Calculated properties

Compound & Symmetry & System & Theory & Remark & Result \\
\hline
SrPbLaTaO6 & Cm & - & WC & doubtful: it includes the strain energy of another functional's geometry & ΔE_f -2.7 eV per atom \\
LaRuBN & P4/nmm & - & GGA-PBEsol & without LO-TO splitting & ω_max(Γ) 934 cm^-1 \\
TaPdCu & P-6m2 & - & DFT-LDA & - & atomic volume 14 Å³ per atom \\
Lu2BiAsO8 & C2 & biaxially strained by +1.2% in the (001) plane & r²SCAN & doubtful: the cells may differ in a second way, such as a distortion that only some of them made, so their differences needn't come from the stated change; without LO-TO splitting & ω_max(Γ) 782 cm^-1 \\
Ta6NiPt & Pm-3 & - & r²SCAN & - & volumetric mass density 16.60 g/cm^3; mean nearest-neighbor separation 2.625 Å; lattice parameter a 5.117 Å; average distance d_avg from Pt to the 12 nearest atoms 2.863 Å; average distance d_avg from Ni to the 12 nearest atoms 2.858 Å \\
ScRhNiIn & F-43m & - & HISS & - & DOS within ~0.2 eV of E_F 0.540 states/eV per atom; mean magnitude of the group velocity on the Fermi surface 5.653 10⁵ m/s \\
CdZnS2 & P-4m2 & uniaxially strained by +1.6% along [001] & DSH & - & computed energy gap 2.9 eV \\
Cd2HgZnTe4 & Pm & - & Stillinger-Weber (force field) & - & atomic volume 32 Å³ per atom \\